DFT results

rhombohedral Pb2OS (R-3m, rhombohedral) / WC / bulk modulus 81 GPa
hexagonal In2GaAlO6 (P-6m2, hexagonal) / DFT-PBEsol / bulk modulus 191 GPa